First-principles data

compound, case, method, remark, result
the reaction HCOO* → HCO* + O* on Mo(111), -, r²SCAN+rVV10//rev-vdW-DF2, the same calculation in rev-vdW-DF2 missed its lab check, barrier height from the adsorbed reactant to the transition state 0.85 eV
cyclo[CCCH2CCHCHCHCH]* isomerization to CH2CCHCHCHCHCC* over Si-terminated PtSi(011) (indexed with b < a < c), -, RPBE//rev-vdW-DF2, -, barrier height from the adsorbed reactant to the transition state 0.04 eV
SiClN(CH3)2(a) → SiN(CH3)2(a) + Cl(a) on the (110) face of CsCl-prototype RuSi terminated by both Ru and Si, -, RPBE//rev-vdW-DF2, -, barrier height from the adsorbed reactant to the transition state 0.62 eV
splitting of surface-bound Ta(NH2)F3 into surface-bound TaF3 and NH2 on the nitrogen-terminated (10-11) face of the epsilon phase of TaN, -, RPBE//rev-vdW-DF2, -, barrier height from the adsorbed reactant to the transition state 0.79 eV
"Al–F bond cleavage in adsorbed AlF on Rh(111), leaving Al* and F*", -, RPBE//rev-vdW-DF2, -, barrier height from the adsorbed reactant to the transition state 2.46 eV; E_TS relative to the gas-phase reactant -0.32 eV
SiH2OH(ads) → SiHOH(ads) + H(ads) on Si-terminated Mo5Si3(110), -, RPBE//rev-vdW-DF2, -, barrier height from the adsorbed reactant to the transition state 0.55 eV
SiClF3(ads) → SiClF2(ads) + F(ads) on Si-terminated Mo3Si(110), -, optB88-vdW//rev-vdW-DF2, the same calculation in rev-vdW-DF2 missed its lab check, barrier height from the adsorbed reactant to the transition state 0.66 eV; E_TS relative to the gas-phase reactant 0.30 eV
decomposition of chemisorbed or physisorbed RhCl2 to surface-bound RhCl and Cl on Al/Rh-terminated RhAl(110), -, RPBE//rev-vdW-DF2, -, barrier height from the adsorbed reactant to the transition state 0.33 eV
the reaction ring-C6* → chain-C6* on Si-terminated tetragonal MoSi2(112), "chain-C6: a chain of bare carbon atoms, ring-C6: a ring of bare carbon atoms", RPBE//rev-vdW-DF2, a pose that displaces a surface atom is lower; the surface itself rearranges, barrier height from the adsorbed reactant to the transition state 0.92 eV
decomposition of chemisorbed or physisorbed AlH3Cl to surface-bound AlH2Cl and H on Al/Co-terminated CoAl(110), -, optB88-vdW//rev-vdW-DF2, "the same calculation in rev-vdW-DF2 missed its lab check; the barrier may be too low, as DFT didn't follow the whole path", barrier height from the adsorbed reactant to the transition state 0.05 eV
the reaction SiH* → H* + Si* on Si/Ti-terminated C54-TiSi2(131) (axes a < b < c), -, rev-vdW-DF2, this method missed its lab check, barrier height from the adsorbed reactant to the transition state 0.19 eV
ring opening of adsorbed cyclo[CCCCHCHCH] to adsorbed CCHCHCHCC on Al-terminated RuAl(100), -, rev-vdW-DF2, "this method missed its lab check; only an estimate, as no saddle converged", barrier height from the adsorbed reactant to the transition state 2.16 eV
the reaction CH3CH(C)CH3* → CH3C(C)CH3* + H* on Al/Ni-terminated NiAl(110), -, optB88-vdW//rev-vdW-DF2, the same calculation in rev-vdW-DF2 missed its lab check, barrier height from the adsorbed reactant to the transition state 0.85 eV
CHCHO* dissociation to C2H2* + O* at the (111) surface of iridium, -, optB88-vdW//rev-vdW-DF2, the same calculation in rev-vdW-DF2 missed its lab check, barrier height from the adsorbed reactant to the transition state 1.39 eV
the reaction SiHF* → SiF* + H* on Ni-terminated δ-Ni2Si(100) (axes b < a < c), -, RPBE//rev-vdW-DF2, -, barrier height from the adsorbed reactant to the transition state 0.23 eV
the reaction AlCl3I* → AlCl2I* + Cl* on Al/Sc-terminated Al3Sc(111), -, optB88-vdW//rev-vdW-DF2, the same calculation in rev-vdW-DF2 missed its lab check, barrier height from the adsorbed reactant to the transition state 0.23 eV
the reaction SiH3N(C(CH3)(NCH(CH3)2))(CH(CH3)2)* → iPr-amd* + SiH3* on Co(0001), "iPr-amd: N,N'-diisopropylacetamidinate", optB88-vdW//rev-vdW-DF2, "the same calculation in rev-vdW-DF2 missed its lab check; the path may rise further; it probably has a faster way to split; only an estimate, as no saddle converged; further bonds break past the saddle", barrier height from the adsorbed reactant to the transition state 0.35 eV; E_TS relative to the gas-phase reactant -0.36 eV
reaction Zr(CH3NCH2)* → Zr* + CH3NCH2* on Si-terminated ZrSi2(021) (axes c < a < b), -, optB88-vdW//rev-vdW-DF2, the same calculation in rev-vdW-DF2 missed its lab check, barrier height from the adsorbed reactant to the transition state 1.14 eV
the reaction WO2I2* → WOI2* + O* on W(110), -, RPBE//rev-vdW-DF2, -, barrier height from the adsorbed reactant to the transition state 0.81 eV; E_TS relative to the gas-phase reactant -2.68 eV
CH3C(CH3)NCCH2(ads) → CH3C(CH2)NCCH2(ads) + H(ads) on Si-terminated NiSi2(111), -, r²SCAN+rVV10//rev-vdW-DF2, the same calculation in rev-vdW-DF2 missed its lab check, barrier height from the adsorbed reactant to the transition state 0.83 eV
reaction Ru(chd)(CO)3* → Ru(CO)3* + chd* on Ru(0001) precovered with 3.8 NH per nm², "1.59 nm² cell, chd: 1,3-cyclohexadiene", rev-vdW-DF2, "this method missed its lab check on clean surfaces' barriers; the barrier may be too high, as the path starts above the reactants' lowest state; only an estimate, as no saddle converged", barrier height from the adsorbed reactant to the transition state 2.35 eV; E_TS relative to the gas-phase reactant -0.90 eV
the reaction NH2N* → NHN* + H* on N/Ti-terminated TiN(100), -, RPBE//rev-vdW-DF2, -, barrier height from the adsorbed reactant to the transition state 1.08 eV
reaction Al(hfac)Cl2* → AlCl2* + hfac* on Al-terminated θ-CuAl2(001), hfac: hexafluoroacetylacetonate, optB88-vdW//rev-vdW-DF2, the same calculation in rev-vdW-DF2 missed its lab check; DFT didn't follow the whole path, barrier height from the adsorbed reactant to the transition state 0.95 eV; E_TS relative to the gas-phase reactant -1.92 eV
the reaction MoNF2* → MoNF* + F* on Mo/N-terminated β-Mo2N(001), -, rev-vdW-DF2, this method missed its lab check, barrier height from the adsorbed reactant to the transition state 0.60 eV